First-principles data

We ran RPBE on the (1 1 1) surface plane of cubic Ti6Pt7Al16 (space group Fm-3m) and found that its adsorption energy of H by RPBE is -1.204 eV. When the (111) surface of ZrMoO4 (space group P2/c) is calculated with r2SCAN+rVV10, the surface energy is 1.39 J/m². We ran r2SCAN on tetragonal ScMgAl2 (space group P4/mmm) and found that its bulk modulus is 75 GPa. We ran PBEsol on tetragonal Ni2Be (space group I4/mmm) and found that its net moment is 0.00 μB per atom. When rhombohedral InCrO3 (space group R3c) is calculated with HSE06, the calculated least direct gap is 3.68 eV. We ran r2SCAN+rVV10 on rhombohedral nickel carbodiimide (space group R-3m) and found that its energy of formation is 0.01 eV per atom. When the (12-32) surface plane of rhombohedral Ti11ReB24 (space group R-3m) is calculated with r2SCAN, the surface energy is 3.12 J/m². We ran r2SCAN+rVV10 on NaZr2Cl6F2 (space group Immm) and found that its calculated band gap is 1.03 eV. When the (2 0 1) surface plane of monoclinic Na6Hf2O7 (space group C2/c) is calculated with r2SCAN+rVV10, the semilocal ionisation energy is 4.73 eV and the semilocal electron affinity is 1.12 eV. We ran the study of doping limits (r2SCAN+rVV10, against HSE06's band edges) on trigonal Bi2Sn2Te5 (space group P-3m1) and found that its p-type doping limit above the valence-band top is -0.07 eV and its n-type doping limit below the conduction-band bottom is 0.394 eV. When monoclinic CuAlTeS (space group Cc) is calculated with DD-RSH-CAM, the calculated band gap by DD-RSH-CAM is 2.93 eV. We ran HSE06 on orthorhombic SrCu2GeSe4 (space group Ama2) and found that its volume is 24.2 Å³ per atom.